{"formula": "SrZnF4", "sg": "I41/a", "case": "H in an interstitial position", "xc": "r²SCAN with HSE06 band edges", "transition level above valence band (+1/-1) [eV]": 5.29, "transition level below conduction band (+1/-1) [eV]": 2.31}
{"formula": "wurtzite BeSe", "case": "Ga substitutional on Be", "xc": "DD-RSH-CAM", "transition level above valence band (+1/0) [eV]": 3.31, "transition level below conduction band (+1/0) [eV]": 1.27, "transition level above valence band (0/-1) [eV]": 3.35, "transition level below conduction band (0/-1) [eV]": 1.22}
{"formula": "NaGaO2", "sg": "Pna21", "case": "C on O's site, site 4a at 0.04 0.59 0.36", "xc": "HSE06", "remark": "further charges may be stable", "transition level above valence band (+4/+3) [eV]": 1.18, "transition level below conduction band (+4/+3) [eV]": 3.48, "transition level above valence band (+3/+2) [eV]": 1.29, "transition level below conduction band (+3/+2) [eV]": 3.36, "transition level above valence band (+2/0) [eV]": 2.23, "transition level below conduction band (+2/0) [eV]": 2.42}
{"formula": "Sr2NF", "sg": "Fd-3m", "case": "missing N atom", "xc": "DD-RSH-CAM", "transition level above valence band (+3/+2) [eV]": 0.43, "transition level below conduction band (+3/+2) [eV]": 2.86}
{"formula": "Cu2GaAlSe2S2", "sg": "C2", "case": "Al vacancy", "xc": "HSE06", "transition level above valence band (0/-1) [eV]": 0.08, "transition level below conduction band (0/-1) [eV]": 2.09, "transition level above valence band (-1/-2) [eV]": 0.86, "transition level below conduction band (-1/-2) [eV]": 1.31, "transition level above valence band (-2/-3) [eV]": 1.41, "transition level below conduction band (-2/-3) [eV]": 0.76}
{"formula": "MgZnSe2", "sg": "P3m1", "case": "missing Se atom, crystallographic site 1a located at 0, 0, 0.62", "xc": "HSE06", "transition level above valence band (+2/0) [eV]": 1.91, "transition level below conduction band (+2/0) [eV]": 0.86}
{"formula": "In3AsP2", "sg": "Cc", "case": "H in an interstitial position", "xc": "r²SCAN+rVV10 with HSE06 band edges", "transition level above valence band (+1/0) [eV]": 1.06, "transition level below conduction band (+1/0) [eV]": 0.01}
{"formula": "BaGa(BO3)F2", "sg": "P63/m", "case": "Si substitutional on Ga", "xc": "r²SCAN with HSE06 band edges", "transition level above valence band (+1/0) [eV]": 6.16, "transition level below conduction band (+1/0) [eV]": 1.05}